Within r2SCAN meta-GGA, beryllium incorporated on the iridium sublattice in rutile IrO$_2$ (1 out of 8) is found to have an electronic DOS in a window of about ±0.4 eV centered on the Fermi energy of 0.430 states/eV per atom.
A neutral Pd interstitial in Ba2SrPd9 (C2/m) (36-atom cell) was studied in r2SCAN+SOC (remark: doubtful: the average over energy may be far from the value at the Fermi level itself, and can even change the other way), where its electronic DOS in a window of about ±0.4 eV centered on the Fermi energy equals 0.655 states/eV per atom.
Ba3 Ga2 (P4/mbm, No. 127) was studied in r2SCAN meta-GGA, where its electronic DOS in a window of about ±0.4 eV centered on the Fermi energy equals 1.122 states/eV per atom.
Ge4 Ta2 Ti1 Zr3 (Amm2, No. 38) was studied in MS2, where its electronic DOS in a window of about ±0.4 eV centered on the Fermi energy equals 0.496 states/eV per atom.
As5 S1 Y6 (C2/m, No. 12) was studied in HSE06 hybrid DFT, where its electronic DOS in a window of about ±0.4 eV centered on the Fermi energy equals 0.142 states/eV per atom.
Th3P4-type La$_3$Se$_4$ was studied in DFT (PBEsol), where its electronic DOS in a window of about ±0.4 eV centered on the Fermi energy equals 0.674 states/eV per atom.
Within SOGGA, neutral palladium on the gold site in Au2 Cu1 Pd5 (I4/mmm, No. 139) (periodic cell with 32 atoms) is found to have an electronic DOS in a window of about ±0.4 eV centered on the Fermi energy of 1.213 states/eV per atom.
ordered ZrTe$_{0.5}$Se$_{0.5}$ (Pmc2$_1$, No. 26) was studied in mBEEF, where its electronic DOS in a window of about ±0.4 eV centered on the Fermi energy equals 0.403 states/eV per atom.
Tin incorporated on the aluminum sublattice in Al1 Ir3 V2 (P4/mmm, No. 123) (1 out of 4) was studied in rVV10, where its electronic DOS in a window of about ±0.4 eV centered on the Fermi energy equals 0.799 states/eV per atom.
Within DFT-LDA, Ba3 Na1 O9 Ru2 (P$\bar{3}$m1, No. 164) is found to have an electronic DOS in a window of about ±0.4 eV centered on the Fermi energy of 0.626 states/eV per atom.
Within r2SCAN+D3(BJ), Hf1 Se8 Te2 Ti4 (P$\bar{3}$m1, No. 164) is found to have an electronic DOS in a window of about ±0.4 eV centered on the Fermi energy of 0.366 states/eV per atom.
Within DFT (PBEsol), neutral molybdenum on the titanium site (next to 4 Mo, 1 Ni and 9 Ti) in Mo1 Ni1 Ti4 (P4/mmm, No. 123) (periodic cell with 24 atoms) is found to have an electronic DOS in a window of about ±0.4 eV centered on the Fermi energy of 1.247 states/eV per atom.
Within r2SCAN meta-GGA, zinc incorporated on the copper sublattice in Cu2 Ga1 La2 (C2/m, No. 12) (1 out of 14) is found to have an electronic DOS in a window of about ±0.4 eV centered on the Fermi energy of 0.800 states/eV per atom.
Within DFT-LDA, Ag6 Au3 Ni2 Rh1 (Cmmm, No. 65) is found to have an electronic DOS in a window of about ±0.4 eV centered on the Fermi energy of 0.980 states/eV per atom.
Within rev-vdW-DF2, Sb substituting for Se (site 2 of 3) in PdNb2Se6 (C2/m) (1 in 30) is found to have an electronic DOS in a window of about ±0.4 eV centered on the Fermi energy of 0.280 states/eV per atom.
A neutral hafnium monovacancy (next to 6 C) in C4 Hf3 N2 Zr3 (P$\bar{3}$m1, No. 164) (periodic cell with 36 atoms) was studied in DFT (PBEsol), where its electronic DOS in a window of about ±0.4 eV centered on the Fermi energy equals 0.232 states/eV per atom.
Within AM05, cobalt incorporated on the silicon sublattice (site 2 of 2) in Si3 Y1 (I4/mmm, No. 139) (1 out of 24) is found to have an electronic DOS in a window of about ±0.4 eV centered on the Fermi energy of 0.370 states/eV per atom.
Au6 Ba1 Ca1 Mg4 (I4/mmm, No. 139) was studied in mBEEF, where its electronic DOS in a window of about ±0.4 eV centered on the Fermi energy equals 0.396 states/eV per atom and its ΔE$_{mix}$ vs. P4/mmm CaMg$_2$Au$_3$ and P4/mmm BaMg$_2$Au$_3$ equals 29.31 meV per atom.
Within r2SCAN meta-GGA, Mg3HfIn4 (C2/m) is found to have an electronic DOS in a window of about ±0.4 eV centered on the Fermi energy of 0.434 states/eV per atom.
Hafnium incorporated on the zirconium sublattice in Pd6 Sc1 Zr1 (P4/mmm, No. 123) (1 out of 4) was studied in HSE06 hybrid DFT (remark: doubtful), where its electronic DOS in a window of about ±0.4 eV centered on the Fermi energy equals 0.135 states/eV per atom.
Within r2SCAN+rVV10, 1T-VS$_2$ (P$\bar{3}$m1, No. 164) is found to have an electronic DOS in a window of about ±0.4 eV centered on the Fermi energy of 0.531 states/eV per atom, a spin polarisation near the Fermi level of 71.02 % and a maximum atom-resolved spin moment of 1.102 Bohr magnetons.
A neutral ruthenium monovacancy (next to 6 Ru and 8 Ti) in Al3 Ru8 Ti5 (P2/m, No. 10) (periodic cell with 32 atoms) was studied in rev-vdW-DF2, where its electronic DOS in a window of about ±0.4 eV centered on the Fermi energy equals 0.510 states/eV per atom.
Within DFT-LDA, Ge2 Si1 Ti3 (P6$_3$/mmc, No. 194) is found to have an electronic DOS in a window of about ±0.4 eV centered on the Fermi energy of 0.424 states/eV per atom.
Within HSE12, germanium incorporated on the indium sublattice in Hf4 In2 N7 Sc1 (C2/m, No. 12) (1 out of 4) is found to have an electronic DOS in a window of about ±0.4 eV centered on the Fermi energy of 0.115 states/eV per atom.
Within TM, ordered SnS$_{1.5}$Te$_{0.5}$ (Pmc2$_1$, No. 26) is found to have an electronic DOS in a window of about ±0.4 eV centered on the Fermi energy of 0.122 states/eV per atom.
A neutral yttrium monovacancy (17-fold site) in Al9 Ru2 Y3 (Immm, No. 71) (periodic cell with 42 atoms) was studied in optB86b-vdW, where its electronic DOS in a window of about ±0.4 eV centered on the Fermi energy equals 0.479 states/eV per atom.
Within TM, fluorine incorporated on the sulfur sublattice in Nb1 S1 (P$\bar{3}$m1, No. 164) (1 out of 18) is found to have an electronic DOS in a window of about ±0.4 eV centered on the Fermi energy of 0.611 states/eV per atom.
Within r2SCAN meta-GGA, manganese incorporated on the copper sublattice in Al2 Cu1 Ti3 (P2/m, No. 10) (1 out of 4) is found to have an electronic DOS in a window of about ±0.4 eV centered on the Fermi energy of 0.887 states/eV per atom.
Within DFT-LDA, tin incorporated on the silicon sublattice in Hf5 Si3 (P6$_3$/mcm, No. 193) (1 out of 18) is found to have an electronic DOS in a window of about ±0.4 eV centered on the Fermi energy of 0.508 states/eV per atom.
Within rVV10, bismuth incorporated on the tellurium sublattice in Hf3 S5 Te1 (P3m1, No. 156) (1 out of 4) (remark: doubtful) is found to have an electronic DOS in a window of about ±0.4 eV centered on the Fermi energy of 0.253 states/eV per atom.
Palladium incorporated on the nickel sublattice in Al3 Ni1 (Pnma, No. 62) (1 out of 8) was studied in DFT (PBEsol), where its electronic DOS in a window of about ±0.4 eV centered on the Fermi energy equals 0.292 states/eV per atom.
Within HISS, Nb substituting for Ti (site 3 of 3) in Ti5B6 (Cmmm) (1 in 20) (remark: doubtful: the average over energy may be far from the value at the Fermi level itself, and can even change the other way) is found to have an electronic DOS in a window of about ±0.4 eV centered on the Fermi energy of 0.274 states/eV per atom.